* monoclinic ZrO2 [P21/c], Y substituting for Zr, 1 in 8: DFT (LDA) (remark: doubtful: it includes the strain energy of another functional's geometry) substitution energy E$_{sub}$ 2.45 eV
* ordered Sn$_{0.5}$Ge$_{0.5}$S$_{0.5}$Se$_{0.5}$ [Pm, #6], Ga-on-Ge substitution (GaGe) (next to 3 S), 1 in every 8 substituted: PET-MAD-S 1.6 (machine-learned potential) (remark: doubtful: it includes the strain energy of another functional's geometry) substitution energy E$_{sub}$ -0.03 eV
* HfPtSi [Pnma, #62], Ti-on-Hf substitution (TiHf), 1 in every 8 substituted: DFT-PBE substitution energy E$_{sub}$ 0.32 eV
* Ta$_{2}$O$_{2}$F$_{3}$ [C2/c, #15], Sb-on-Ta substitution (SbTa), 1 in every 8 substituted: DFT (r2SCAN) (remark: doubtful: it includes the strain energy of another functional's geometry) substitution energy E$_{sub}$ 2.87 eV
* ordered InP$_{0.5}$As$_{0.25}$Sb$_{0.25}$ [P-42m, #111], Sn-on-Sb substitution (SnSb), 1 in every 4 substituted: vdW-DF-cx (remark: doubtful: it includes the strain energy of another functional's geometry) substitution energy E$_{sub}$ 0.90 eV
* Cs$_{2}$PtI$_{6}$ [Fm-3m, #225], Ga-on-Pt substitution (GaPt), 1 in every 4 substituted: DFT (r2SCAN) substitution energy E$_{sub}$ -0.23 eV
* Cd3Hg3S5Se [P3m1], Ga substituting for Hg (site 2 of 3), 1 in 9: SevenNet-0 (machine-learned potential) substitution energy E$_{sub}$ -1.34 eV
* Mg2MoN2Cl [P-6m2], W substituting for Mo, 1 in 4: DFT-PBEsol substitution energy E$_{sub}$ 0.21 eV
* ordered YSc$_{0.5}$In$_{0.5}$N$_{2}$ [C2/m, #12], Mg-on-In substitution (MgIn), 1 in every 4 substituted: DFT-PBE (remark: doubtful: it includes the strain energy of another functional's geometry) substitution energy E$_{sub}$ -1.04 eV
* CuAu-I ordered InGaAs2 [P-4m2], Mg substituting for In, 1 in 8: PBE+D3(BJ) (remark: doubtful: it includes the strain energy of another functional's geometry) substitution energy E$_{sub}$ -0.04 eV
* C, F substituting for C in a sheet, under +3.2% of biaxial strain in its plane, 1 in 32: DFT-PBEsol substitution energy E$_{sub}$ 4.56 eV
* YSc4InN6 [Cm], Ti substituting for Sc (site 3 of 4), 1 in 8: DFT-PBE (remark: doubtful: it includes the strain energy of another functional's geometry) substitution energy E$_{sub}$ 0.81 eV
* SrAl2Si2 [P-3m1], Sn substituting for Al, 1 in 12: revPBE+D3(BJ) (remark: doubtful: it includes the strain energy of another functional's geometry) substitution energy E$_{sub}$ 0.50 eV
* ordered MgGe$_{0.5}$Si$_{0.5}$N$_{2}$ [Pc, #7], S-on-N substitution (SN) (site 1 of 4), 1 in every 16 substituted: MACE-MPA-0 (machine-learned potential) substitution energy E$_{sub}$ 1.52 eV
* Ti$_{4}$Al$_{2}$CN [P-3m1, #164], Ga-on-Al substitution (GaAl), 1 in every 8 substituted: DFT-PBE substitution energy E$_{sub}$ -0.15 eV
* L12 MnPt3 [Pm-3m], In substituting for Mn, 1 in 8: SevenNet-0 (machine-learned potential) substitution energy E$_{sub}$ -0.06 eV
* As$_{2}$S$_{3}$ [C2/m, #12], C-on-As substitution (CAs) (6-fold site), 1 in every 12 substituted: r2SCAN+D3(BJ)-ATM (remark: doubtful: it includes the strain energy of another functional's geometry) substitution energy E$_{sub}$ 2.61 eV
* rocksalt HfC, Ge-on-C substitution (GeC), 1 in every 16 substituted: DFT (r2SCAN) substitution energy E$_{sub}$ 3.54 eV
* Ti$_{4}$CN$_{3}$ [P4/mmm, #123], S-on-N substitution (SN) (site 2 of 2), 1 in every 12 substituted: MACE-MPA-0 (machine-learned potential) substitution energy E$_{sub}$ 2.39 eV
* Pt$_{2}$PbO$_{4}$ [P-1, #2], Sn-on-Pt substitution (SnPt) (site 3 of 4), 1 in every 8 substituted: DFT (r2SCAN) (remark: doubtful: it includes the strain energy of another functional's geometry) substitution energy E$_{sub}$ -0.95 eV
* Te [C2, #5], substitutional Sb (SbTe) (site 2 of 2), (11-20)-oriented, in-plane biaxial strain of +1.5%, 1 of 24 sites doped: r2SCAN+rVV10 (remark: doubtful: it includes the strain energy of another functional's geometry) substitution energy E$_{sub}$ 0.15 eV
* Nb$_{2}$CAl [R-3m, #166], N-on-C substitution (NC), 1 in every 7 substituted: PET-OMat-S (machine-learned potential) substitution energy E$_{sub}$ -0.73 eV
* Ba2Mn3As2O2 [I-4m2], Te substituting for As, 1 in 8: DFT (r2SCAN) (remark: doubtful: it includes the strain energy of another functional's geometry) substitution energy E$_{sub}$ 0.75 eV
* Ba$_{2}$ZrSnO$_{6}$ [P4/mmm, #123], Lu-on-Ba substitution (LuBa), 1 in every 6 substituted: DFT (r2SCAN) (remark: doubtful: it includes the strain energy of another functional's geometry) substitution energy E$_{sub}$ 1.76 eV
* Mo$_{3}$InSe$_{3}$ [P6$_{3}$/m, #176], Sb-on-Mo substitution (SbMo), 1 in every 12 substituted: DFT-PBE (remark: doubtful) substitution energy E$_{sub}$ 2.64 eV
* GeSiS4 [I-4], P substituting for S, 1 in 20: DFT-PBEsol substitution energy E$_{sub}$ 1.96 eV
* In$_{2}$GaP$_{3}$ [P3m1, #156], Zn-on-In substitution (ZnIn) (site 2 of 2), 1 in every 8 substituted: PET-OMat-S (machine-learned potential) substitution energy E$_{sub}$ 0.28 eV
* Si$_{5}$C$_{3}$ [Pm, #6], Bi-on-Si substitution (BiSi) (site 4 of 5), 1 in every 20 substituted: DFT (r2SCAN) substitution energy E$_{sub}$ 4.22 eV
* YSc$_{2}$AlN$_{4}$ [P2/m, #10], Hf-on-Y substitution (HfY), 1 in every 4 substituted: PET-OMat-S (machine-learned potential) substitution energy E$_{sub}$ -1.32 eV
* SnSi$_{2}$CGe$_{2}$ [P1, #1], Ga-on-Sn substitution (GaSn) (next to 2 C and 2 Ge), 1 in every 6 substituted: DFT (r2SCAN) substitution energy E$_{sub}$ -0.69 eV
* CoSi$_{2}$ [R-3m, #166], Pd-on-Co substitution (PdCo), (111)-oriented, in-plane biaxial strain of -1%, 1 of 8 sites doped: SCAN (remark: doubtful: it includes the strain energy of another functional's geometry) substitution energy E$_{sub}$ 0.47 eV
* SrAuSi3 [I4mm], Al substituting for Si (5-fold site), 1 in 15: PET-MAD-S 1.6 (machine-learned potential) substitution energy E$_{sub}$ -0.19 eV